DFT results

When Lu₃(PO₄)F₆ (space group C222) is calculated with r2SCAN+rVV10, the ΔHf is -3.83 eV atom⁻¹.
When TmMn4Ge2 (space group Cmmm) is calculated with r2SCAN, the ρ is 7.44 g/cc, the E_hull (compound itself excluded from the hull) is 55 meV per atom and the density of states at the Fermi level is 0.43 per eV per atom.
We ran r2SCAN+rVV10 on Cs4BiSbCl12 (space group P4/mmm) and found that its atomic volume is 31.0 Å^3/atom.
When SrPt₄B₄ (strontium platinum boride) (space group I4/m) is calculated with r2SCAN, the ΔHf is -0.47 eV atom⁻¹.